Simulation summary

| compound | symmetry | case | theory | remark | result |
|---|---|---|---|---|---|
| trigonal ordered Hg0.5Zn0.5Se | P3m1 | - | GGA-PBEsol | - | elastic stiffness c44 16.70 GPa; Poisson's ratio (Voigt–Reuss–Hill average) 0.350; longitudinal sound speed in the polycrystalline material 3.421 km/s; transverse sound velocity vt of the polycrystalline aggregate 1.643 km/s; Debye temperature (elastic) 186.9 K |
| Mn6IrPd | P-6m2 | +1.6% uniaxial strain along [0001], other dimensions held | r²SCAN | - | DOS near EF (about ±0.2 eV) 0.785 states/eV per atom |
| PbCdBr4 | - | sheet, -0.5% biaxial strain in its plane | GGA-PBE | - | theoretical smallest direct gap 3.486 eV |
| trigonal ordered WS0.75Se1.25 | P3m1 | +1% biaxial strain in the (0001) plane | rev-vdW-DF2 | - | electron effective mass 0.43 m0 |
| trigonal ordered W0.5Mo0.5SSe | P3m1 | +1% biaxial strain in the (0001) plane | PET-OMat-S+D3(BJ) (machine-learned potential) | - | energy relative to the unstrained structure 2.788 meV per atom; mean in-plane stress σ∥ (positive = tensile) 2.368 GPa |
| rhombohedral ZnSiN2 | R-3m | on the lattice of ZnGeN2 | GGA-PBEsol | - | bulk modulus 155 GPa |
| Ga3AlO6 | Cm | - | PBE+D3(BJ) | - | reciprocal of the direction-averaged inverse hole effective mass 3.898 m0 |
| orthorhombic SnGe2O6 | C222 | - | PBEsol+D3(BJ) | doubtful | reciprocal of the direction-averaged inverse hole effective mass 3.249 m0 |